Calculated properties

Compound & Space group & System & Functional & Remark & Result \\
\hline
InAs & F-43m & slip by 1/2[1-10] on (111), in the shuffle set & HSE06 on r2SCAN geometries & not checked against measurements; the cell has little or no gap & γ$_{us}$ (normal and lateral relaxation) 822 mJ/m² \\
SiC & P6$_{3}$mc, no. 186 & 1/3[2$\bar{1}$$\bar{1}$0](0001) slip, 4H stacking, shuffle-set slip, normal compression set by 3% strain and held constant, its mechanical work counted in the energy & HSE06 on r2SCAN geometries & not checked against measurements & unstable stacking fault energy γ$_{usf}$ with relaxation only normal to the slip plane 4500 mJ/m² \\
GaAs & F$\bar{4}$3m, no. 216 & 1/2[1$\bar{1}$0](111) slip, shuffle-set slip, 10×10²⁰ valence-band holes per cubic centimeter & HSE06 on r2SCAN geometries & not checked against measurements; the cell has little or no gap & γ$_{us}$ (normal and lateral relaxation) 1206 mJ/m² \\
GaP & F$\bar{4}$3m, no. 216 & 1/2[1$\bar{1}$0](111) slip, shuffle set, normal strain of −3% (negative = compressive), energies as enthalpies at that constant normal stress & HSE06 on r2SCAN geometries & not checked against measurements & unstable stacking fault energy γ$_{usf}$ with relaxation only normal to the slip plane 1587 mJ/m² \\
AlAs & F$\bar{4}$3m, no. 216 & 1/2[1$\bar{1}$0](111) slip, shuffle set, normal strain of +3% (positive = tensile), energies as enthalpies at that constant normal stress & LDA on r2SCAN geometries & not checked against measurements & γ$_{us}$ (normal and lateral relaxation) 995 mJ/m² \\